TiTa2CN2 in P-3m1
functional: PBEsol+DMFT
largest persistent d-electron local moment in the paramagnet: 0.130 μ_B
maximum instantaneous local moment of a d shell: 1.430 μ_B
quasiparticle mass enhancement: 1.112

Au1 Ni1 Pd1 Sn2 in P3m1, trigonal, -0.5% biaxial strain in the (10-10) plane
functional: PBEsol+DMFT
largest persistent d-electron local moment in the paramagnet: 0.064 μ_B
maximum instantaneous local moment of a d shell: 0.958 μ_B
quasiparticle mass enhancement: 1.178

C4 Ge1 Mo1 W2 in P3m1, trigonal, -1% biaxial strain in the (11-20) plane
functional: PBEsol+DMFT
largest persistent d-electron local moment in the paramagnet: 0.198 μ_B
maximum instantaneous local moment of a d shell: 1.761 μ_B
quasiparticle mass enhancement: 1.073

Ir1 V1 in Pm-3m, cubic
functional: PBEsol+DMFT
largest persistent d-electron local moment in the paramagnet: 0.877 μ_B
maximum instantaneous local moment of a d shell: 2.027 μ_B
quasiparticle mass enhancement: 1.551

Cu8 Ru1 in I4/mmm, tetragonal, on the lattice of RuNi8
functional: PBEsol+DMFT
largest persistent d-electron local moment in the paramagnet: 0.333 μ_B
maximum instantaneous local moment of a d shell: 1.451 μ_B
quasiparticle mass enhancement: 1.175

FeSi-type cobalt monogermanide
functional: PBEsol+DMFT
largest persistent d-electron local moment in the paramagnet: 0.114 μ_B
maximum instantaneous local moment of a d shell: 1.360 μ_B
quasiparticle mass enhancement: 1.371

Hf1 Mn2 O6 in P-31m, trigonal
functional: PBEsol+DMFT
remark: not the ground state
largest persistent d-electron local moment in the paramagnet: 2.926 μ_B
maximum instantaneous local moment of a d shell: 3.126 μ_B

half-Heusler TiNiGe
functional: PBEsol+DMFT
largest persistent d-electron local moment in the paramagnet: 0.015 μ_B
maximum instantaneous local moment of a d shell: 1.606 μ_B